the Ti5Ru(110) surface in C2/m, monoclinic was studied in r²SCAN, where its γ_surf equals 2.22 J/m^2.